Calculated properties

Calculations on MgZn4Te5 (I-4m2) with DFT-PBEsol yield a cell volume per atom of 28.9 Å3/atom.